First-principles data

| Compound | Space group | Theory | Computed band gap [eV] |
|---|---|---|---|
| YAg5Zn2 | Immm | r²SCAN | 0.00 |
| C20H30Cl2O2P2Pt | P-1 | HSE | 4.24 |
| Ag2CrV2S6 | C2/m | HSE | 0.78 |
| RuBr3 | Pmmn | r²SCAN+rVV10 | 0.14 |